Simulation summary

Ti₄RuAlN₂ (P-6m2, hexagonal) by r²SCAN+D3(BJ)-ATM → calculated energy gap 0.00 eV
ZnIn₃PTe₃Se (P1, triclinic) by r2SCAN meta-GGA → calculated energy gap 1.16 eV
Ti₂MoAl₃ (Cmmm, orthorhombic) by r²SCAN+SOC → calculated energy gap 0.00 eV
B₅N₄Sb (I-4, tetragonal) by GFN1-xTB (tight binding) → calculated energy gap 4.41 eV